DFT results

Q: What does r2SCAN give for an O atom (bonded to 1 In, 1 Ga and 1 Zn; 1.53 Å from the defect) at interstitial H (charge +1; as a hydroxyl; nearest metals In at 2.4 Å, In at 2.6 Å, Zn at 2.8 Å, Zn at 2.8 Å and Ga at 2.8 Å) in amorphous InGaZnO4 cooled from the melt at 270 K/ps (remark: not checked against measurements; a learned potential made the glass; without the cell's charged background, about 0.2 eV higher per unit of positive charge; with the core hole its sign may differ)?
A: The initial-state O 1s core-level binding energy shift relative to the O average in the defect-free film is -0.15 eV and the O 1s binding energy shift in the initial-state approximation, relative to the same atom without the defect is 0.36 eV.